{"formula": "cubic boron monoarsenide", "sg": "No. 216", "case": "relaxed (111)[11-2] shear, constant hydrostatic P = 8 GPa, stress and strain measured from the pressurized state", "xc": "DFT (r2SCAN)", "remark": "on a k-mesh that may miss the band edges", "computed Eg at 0% strain in shear [eV]": 1.31, "computed Eg at 1.4% strain in shear [eV]": 1.12, "computed Eg at 3.5% strain in shear [eV]": 0.84, "computed Eg at 7% strain in shear [eV]": 0.35, "computed Eg at 10.5% strain in shear [eV]": 0.00, "computed Eg at 14% strain in shear [eV]": 0.00}
{"formula": "hexagonal boron nitride", "sg": "No. 186", "case": "hexagonal wurtzite, tensile loading parallel to [2-1-10], cell otherwise free to deform", "xc": "HSE06 on r2SCAN geometries", "remark": "past the first instability in r2SCAN; on a coarse k-mesh that may miss the band edges", "band gap at the r2SCAN maximum stress [eV]": 3.87}
{"formula": "cubic indium monoarsenide", "sg": "No. 216", "case": "stretched along [221], otherwise unconstrained", "xc": "DFT (r2SCAN)", "remark": "on a k-mesh that may miss the band edges", "computed bandgap under a tensile strain of 12.5% [eV]": 0.20, "computed bandgap under a tensile strain of 15% [eV]": 0.10, "computed bandgap under a tensile strain of 17.5% [eV]": 0.00, "computed bandgap under a tensile strain of 20% [eV]": 0.00, "computed bandgap under a tensile strain of 22.5% [eV]": 0.00, "computed bandgap under a tensile strain of 25% [eV]": 0.00}
{"formula": "cubic carborundum", "sg": "No. 216", "case": "stretched along [211], otherwise unconstrained", "xc": "HSE06 on r2SCAN geometries", "remark": "on a coarse k-mesh that may miss the band edges", "band gap at the r2SCAN maximum stress [eV]": 1.80}
{"formula": "hexagonal zinc monosulfide", "sg": "No. 186", "case": "hexagonal wurtzite, tensile loading parallel to [2-1-10], cell otherwise free to deform", "xc": "HSE06 on r2SCAN geometries", "remark": "on a coarse k-mesh that may miss the band edges", "band gap at the r2SCAN maximum stress [eV]": 2.77}
{"formula": "ZnTe", "sg": "F-43m", "case": "cleavage on the (111) plane, cut between atomic planes 2.65 Å apart, with Zn outermost on one side and Te on the other", "xc": "DFT (r2SCAN)", "remark": "on a k-mesh that may miss the band edges", "computed bandgap at a rigid opening displacement of 1.05 Å [eV]": 0.45, "computed bandgap at a rigid opening displacement of 1.4 Å [eV]": 0.00, "computed bandgap at a rigid opening displacement of 1.9 Å [eV]": 0.00, "computed bandgap at a rigid opening displacement of 2.6 Å [eV]": 0.00, "computed bandgap at a rigid opening displacement of 3.6 Å [eV]": 0.00}
{"formula": "cubic aluminium arsenide", "sg": "No. 216", "case": "pulled along [100] under a steady isostatic pressure of 4 GPa, otherwise free to deform, stress and strain zeroed after pressurization", "xc": "HSE06 on r2SCAN geometries", "remark": "past the first instability in r2SCAN; on a coarse k-mesh that may miss the band edges", "band gap at the r2SCAN maximum stress [eV]": 0.00}
{"formula": "cubic cadmium(II) selenide", "sg": "No. 216", "case": "stretched along [110], otherwise unconstrained", "xc": "DFT (r2SCAN)", "remark": "on a coarse k-mesh that may miss the band edges", "band gap at the r2SCAN maximum stress [eV]": 0.83}
{"formula": "cubic beryllium telluride", "sg": "No. 216", "case": "stretched along [110], otherwise unconstrained", "xc": "DFT (r2SCAN)", "remark": "on a k-mesh that may miss the band edges", "computed bandgap under a tensile strain of 27.5% [eV]": 0.82, "computed bandgap under a tensile strain of 30% [eV]": 0.74, "computed bandgap under a tensile strain of 32.5% [eV]": 0.70}
{"formula": "cubic lead monoselenide", "sg": "No. 225", "case": "cleavage along the (110) plane, separated between two adjacent mixed Pb–Se layers, originally 2.18 Å apart", "xc": "DFT (r2SCAN)", "remark": "on a k-mesh that may miss the band edges", "computed bandgap at a rigid opening displacement of 0.15 Å [eV]": 0.66, "computed bandgap at a rigid opening displacement of 0.3 Å [eV]": 0.65, "computed bandgap at a rigid opening displacement of 0.45 Å [eV]": 0.64, "computed bandgap at a rigid opening displacement of 0.6 Å [eV]": 0.63, "computed bandgap at a rigid opening displacement of 0.65 Å [eV]": 0.63, "computed bandgap at a rigid opening displacement of 0.8 Å [eV]": 0.63}
{"formula": "tetragonal magnesium difluoride", "sg": "No. 136", "case": "rutile-type, [100] uniaxial tension, all other stress components relaxed", "xc": "DFT (r2SCAN)", "remark": "on a k-mesh that may miss the band edges", "computed bandgap under a tensile strain of 27.5% [eV]": 6.98, "computed bandgap under a tensile strain of 30% [eV]": 6.90, "computed bandgap under a tensile strain of 32.5% [eV]": 6.83}
{"formula": "tetragonal titanium(IV) oxide", "sg": "No. 136", "case": "rutile-type, [100] uniaxial tension, all other stress components relaxed", "xc": "HSE06 on r2SCAN geometries", "remark": "past the first instability in r2SCAN; on a coarse k-mesh that may miss the band edges", "band gap at the r2SCAN maximum stress [eV]": 3.11}